Mo7 N8 Nb1 (space group No. 156) (-1% uniaxial deformation along [0001]) was studied in PBE, where its V/N equals 10.2 A^3/atom.

rock-salt calcium selenide (space group No. 225) was studied in PBE, where its V/N equals 26.6 A^3/atom.

Within SevenNet-0 (machine-learned potential), Cs2 I6 Li1 Sb1 (space group No. 225) ((001) in-plane biaxial strain of +1.5%) is found to have a V/N of 45.6 A^3/atom.

Al1 Ga3 Sb4 (space group No. 42) was studied in LDA, where its V/N equals 28.0 A^3/atom.